Calculated properties

1. Sr4Sc2C in I41/amd, at 1.5 GPa: PBEsol calculated E_g 0.0 eV